Crystal; Space group; Case; Theory; Remark; Result
Cu(111) with no preadsorbed species; -; "band of the umbrella of CH3 bonded to N (mixed with the antisymmetric deformation of CH3 bonded to Si; 2 modes per cell) at the reacting site after the step SiMe3(NMe2) → SiMe3* + NMe2*, in-plane cell area of 0.9 nm²"; r2SCAN+rVV10; "such values missed their lab check in r2SCAN+rVV10; the product may have lower forms"; "intensity-weighted band center in the harmonic approximation 1437 cm-1; harmonic freq. (deuterated, H → D) 1094 cm-1"
hexagonal lanthana; No. 164; pair made of a La vacancy and N incorporated on the O sublattice, charge +2, at a 4-fold site of O, C1 symmetry, local vibrational mode: the 3rd highest of 3; PBEsol at r2SCAN's lattice; its lab check passed, but had no case like this; harmonic wavenumber 804 cm-1
α-cristobalite SiO2(101) surface with 4.9 single silanol groups per nm²; -; "loss peak (mostly the O-H stretch of weakly hydrogen-bonded OH bonded to Si; the higher in wavenumber of 2 such) in the infrared difference spectrum (after less before, reacting groups only, field normal to the surface, 20 cm-1 line width) of the step O-HfBr3* + H → O-HfBr2* + HBr (earlier: HfBr4 binds at O-H and loses Br as HBr), in-plane cell area of 1.6 nm²"; r2SCAN+rVV10; "such values missed their lab check in r2SCAN+rVV10; the product may have lower forms"; harmonic wavenumber 3757 cm-1
β-Si3N4(0001) surface terminated with 6.0 NH2 and 6.0 NH per nm²; -; band of the N-H stretch of NH bonded to two Si (one mode per cell) at the reacting site before the step N-HfCl(NH2)2* + NH3 → N-Hf(NH2)3* + HCl (earlier: HfCl4 binds at N-H and loses Cl as HCl, then NH3 replaces the grafted group's Cl with NH2, releasing HCl (twice)), in-plane cell area of 1.5 nm²; DFT (PBEsol); such values missed their lab check in r2SCAN+rVV10; harmonic wavenumber 3309 cm-1
3C-SiC; F-43m; B on C's site next to B on Si's site, 3C polytype, charge -1, C3v symmetry, local vibrational mode: the 2nd highest of 2, 2-fold degenerate, in a phonon gap; r2SCAN meta-GGA; its lab check passed, but had no case like this; "harmonic wavenumber 718 cm-1; ω_harm (¹¹B → ¹⁰B at both defect B atoms) 723 cm-1"
w-aluminum nitride; -; pair made of the N self-interstitial and Ge incorporated on the Al sublattice, charge 0, Cs symmetry, local vibrational mode: the only one, an asymmetric N-N-Ge stretch; RPBE at r2SCAN's lattice; -; harmonic wavenumber 1118 cm-1
clean Ge(001)-2×1; -; band of the twist of BH2 bonded to two Ge (one mode per cell) at the reacting site after the step BH3(g) → BH2* + H* (at the two atoms of one dimer (bare Ge and bare Ge)), 2.6 nm² cell; rev-vdW-DF2; "other bonds also changed, which the equation doesn't show; the product may have lower forms"; harmonic wavenumber 655 cm-1
ferroelectric orthorhombic hafnia; -; pair made of the O self-interstitial and an interstitial H atom, charge -1, at a 3-fold site of O, C1 symmetry, local vibrational mode: the highest of 3, mainly a stretch of O-H; PBEsol at r2SCAN's lattice; rough, as the stretch pulls hard on its neighbours; harmonic wavenumber 2948 cm-1
alpha-gallium nitride; -; pair made of Si incorporated on the Ga sublattice and In incorporated on the Ga sublattice, charge +1, C1 symmetry, local vibrational mode: the 2nd highest of 7, mainly a stretch of N-Si; r2SCAN meta-GGA; -; "harmonic wavenumber 791 cm-1; harmonic wavenumber for ²⁸Si → ³⁰Si isotopic substitution at the Si atom of the defect 785 cm-1; harmonic wavenumber after ¹⁴N → ¹⁵N isotope substitution at an N site 1.77 Å from the defect Si atom 778 cm-1"
Mo(110) with no preadsorbed species; -; band of the wag of H bonded to Mo and Si (2 modes per cell) at the reacting site after the step SiH2Cl2 → SiH2Cl* + Cl*, in-plane cell area of 1.1 nm²; rev-vdW-DF2; "such values missed their lab check in r2SCAN+rVV10; the product may have lower forms"; intensity-weighted band center in the harmonic approximation 342 cm-1
zinc-blende indium phosphide; No. 216; pair made of an interstitial H atom and N incorporated on the P sublattice, charge 0, C3v symmetry, local vibrational mode: the 2nd highest of 4, a bend or wag of H across its bond to N, 2-fold degenerate; r2SCAN meta-GGA; -; "harmonic wavenumber 877 cm-1; harmonic wavenumber for a supercell of 64 lattice sites with single-k-point sampling 882 cm-1; harmonic frequency with the defect's H replaced by D 639 cm-1; ν̃_harm (¹⁴N → ¹⁵N at the defect's N) 876 cm-1"
cubic Y2O3; Ia-3; Al on Y's site next to Hf on Y's site, charge 0, C1 symmetry, local vibrational mode: the 2nd highest of 2 found about its light atoms, mainly a stretch of O-Al; RPBE at r2SCAN's lattice; its lab check passed, but had no case like this; harmonic wavenumber 648 cm-1